First-principles data

We ran LAK on r2SCAN geometries on an O atom (bonded to 2 Ga and 1 Zn at 1.84 to 2.07 Å) (the higher in coupling of 2 such) in amorphous oxide of Ga and Zn in the atomic ratio 2:1 (quenched structure 5, no defects) (remark: such values missed their lab check; a learned potential made the glass) and found that its ¹⁷O quadrupole coupling constant (C_Q) is 5.05 MHz.

We ran DD-PBE0 on Cl_O in amorphous Ga-Zn oxide (Ga:Zn = 5:1) (mean value over the sites) (remark: a learned potential made the glass; not checked against measurements; the sites that gave a value needn't be typical) and found that its ΔE for filling V_O with ½Cl$_{2}$ (q = +2 → +1, E$_{F}$ = E$_{CBM}$, negative if favorable) is -2.29 eV.

We ran r2SCAN meta-GGA on an O atom (bonded to 2 In, 1 Ga and 1 Zn; 2.94 Å from the defect) at interstitial H (charge -1; as a hydroxyl; nearest metals Zn at 2.5 Å, Zn at 2.8 Å, In at 2.8 Å, In at 2.8 Å and Zn at 2.8 Å) in amorphous In-Ga-Zn oxide (In:Ga:Zn = 5:1:3) (remark: such values missed their lab check; a learned potential made the glass; it may ionize in a larger cell; metals trap two of the electrons, and in HSE06 such forms are almost never as stable as charge +1; includes a lasting rearrangement of the glass) and found that its ¹⁷O quadrupole coupling constant (C_Q) is -2.06 MHz and its η$_{Q}$ is 0.65.

When bismuth interstitial in amorphous Ru$_{70}$Ta$_{30}$ (atom relaxed after insertion at the largest voids, unweighted mean over sites) is calculated with PBEsol on r2SCAN geometries (remark: not checked against measurements; a learned potential made the glass), the incorporation energy with respect to bulk Bi is 1.58 eV and the dissolution energy at the saddle point of the lowest-barrier hop, relative to bulk Bi is 3.28 eV.

We ran rev-vdW-DF2//r2SCAN+rVV10 on the reaction (O)2SiH(NMe2)* + H2O → (O)2SiH(OH)* + HNMe2 (co-reactant's ligand exchange; following O-H* + SiH(NMe2)3 → O-SiH(NMe2)2* + HNMe2 and then O-H* + O-SiH(NMe2)2* → (O)2SiH(NMe2)* + HNMe2; the grafted Si is bonded to two O of the surface) on a-SiO$_{2}$ surface with an areal OH density of 4.1 × 10¹⁴ cm⁻² (1.45 nm² supercell) (remark: r2SCAN+rVV10 missed its lab check on barriers; one patch of a glass that a learned potential made) and found that its forward barrier from the adsorbed state is 0.64 eV, its relative energy of the TS (separated reactants = 0) is 0.11 eV, its E$_{a}$,rev (from adsorbed products) is 1.14 eV and its overall energy barrier including desorption (largest rise from any state to a subsequent one) is 0.74 eV.

We ran DFT (PBEsol) on monoclinic (P21/c) Hf0.5Zr0.5O2 with Y on 6.25% of the cation sites and H on 3.12% of the anion sites (stress-free, one quasi-random Hf15Zr15Y2O62H2 cell) (remark: not checked against measurements) and found that its relative energy with respect to the ferroelectric Pca2_1 phase is -48.1 meV per formula unit.

We ran DD-PBE0 on HSE06 geometries on F on C's site next to vanadium (V, which isn't a vacancy) on Si's site in 4H-SiC (P63mc) (4H polytype, charge -1, spin 3/2, on the hexagonal site of Si and the quasi-cubic site of C, about Cs symmetry, nucleus: Si with 4 C at 1.84 to 1.91 Å, 3.08 Å from the atom with the most spin, mean of 2 alike) and found that its spin-up minus spin-down electron count in the atom's Voronoi cell is 0.031 electrons.

We ran RPBE on r2SCAN geometries on Rh solute in molybdenum monocarbide (No. 187) (rich limits from the elemental reference phases or the onset of spontaneous vacancy formation, neglecting secondary compound phases) (remark: the same calculation in r2SCAN missed its lab check) and found that its activation energy for Mo-vacancy-mediated diffusion at equilibrium under Mo-rich conditions, referenced to the most stable site is 8.28 eV and its Q (V_Mo mechanism, equilibrium, C-rich, from the most stable site) is 7.91 eV.

When lanthanum at the hafnium position next to an oxygen vacancy defect ($\mathrm{La_{Hf}}$–$\mathrm{Vac_{O}}$) in hafnium zirconate (No. 7) (polar orthorhombic phase, Hf and Zr in alternate (001) planes, charge 0, spin 1/2, on the O site with 2 Hf and 1 Zr at a mean 2.11 Å, about C1 symmetry, nucleus: O with 1 Hf at 2.10 Å, 2 Zr at 2.13 to 2.26 Å and 1 La at 2.49 Å, 5.95 Å from the atom with the most spin) is calculated with DD-PBE0 on HSE06 geometries (remark: the sign means little, as η is near 1), the ¹⁷O quadrupole coupling constant is -1.38 MHz.

When diffusion of interstitial iridium in tungsten silicide (No. 139) is calculated with r2SCAN meta-GGA, the magnetic moment of Ir at the transition state is 0 μ_B, the relaxation volume ΔV$_{rel}$ at the transition state is 30.0 Å³, the minimum Ir-Si distance at the transition state is 2.27 angstrom and the minimum Ir-W distance at the transition state is 2.61 angstrom.

When the adsorbed product of the step SiH3(NiPr2) → SiH3* + NiPr2* on clean Al(111) (coverage = 0.91/nm2) is calculated with r2SCAN on r2SCAN+rVV10 geometries (remark: the product may have lower forms), the work function with the adsorbate present is 4.04 eV.

We ran harmonic transition-state theory on rev-vdW-DF2 on the reaction NiCp2* → Ni(Cp)* + (Cp)* on Ni/Si-terminated NiSi(010) (axes b < a < c) (remark: this method missed its lab check on barriers; the path may rise further; only an estimate, as no saddle converged) and found that its 200 °C forward rate constant, log10(k/s⁻¹) is 2.6, its 300 °C forward rate constant, log10(k/s⁻¹) is 4.3, its 400 °C forward rate constant, log10(k/s⁻¹) is 5.4, its log10 k$_{b}$ (s⁻¹ per site, unit coverages) at 300 °C is -17.0 and its base-10 logarithm of the reactive sticking coefficient at 300 °C is 0.0.

When chromium at the hafnium position ($\mathrm{Cr_{Hf}}$) in monoclinic hafnium(IV) oxide (defect charge -1, spin moment 3 μ$_{B}$, concentration 1·10²⁰ cm⁻³, RTA solution at T = 300 K, neglecting scattering by free electrons and holes) is calculated with r2SCAN + T-matrix and Boltzmann transport (remark: this method missed its lab check on dopants that give free carriers; the defect's scattering is probably a little low; leaves out scattering by the defect's spin or reorientation; the host's anharmonic force constants fit less well than usual), the cut-off frequency below which phonon modes account for 50% of the lattice heat conduction is 2.2 THz and the phonon mean free path ℓ at which the normalised accumulated κ is 50% is 43 nm.

When Co substituting for Ga at a mixed (a+c) threading dislocation in gallium mononitride (No. 186) (1/3⟨11-23⟩ dislocation on (1-100), line parallel to [0001], energetically preferred core among those found, defect–defect distance along the line 10.4 Å) is calculated with r2SCAN meta-GGA (remark: an electronic state is unsure), the distance between Co and its closest neighboring atom at the core, charge 0 is 1.78 angstrom, the Löwdin charge on Co at the dislocation core in charge state 0 is 1.20 e, the Hirshfeld μ(Co), core site, charge state 0 is 1.73 μ_B, the core-centre distance of the minimum-energy site, charge 0 is 4.6 angstrom and the ΔV/V (Voronoi) of its most favorable site in the clean core (q = 0) is 8.5 %.

We ran optB88-vdW//rev-vdW-DF2 on the reaction ZrCpCl3* + H* → ZrCl3* + CpH* on Al-terminated D023-ZrAl3(110) (remark: this method puts whole depositions too far uphill) and found that its reaction energy with each species adsorbed separately is 0.68 eV.

We ran DD-PBE0 on r2SCAN geometries on cobalt interstitial in amorphous HfAl$_{2}$O$_{5}$ (net charge +3, Fermi energy at midgap, cell average over ground-state sites) (remark: not checked against measurements; a learned potential made the glass) and found that its solution energy relative to a free Co atom is -2.46 eV.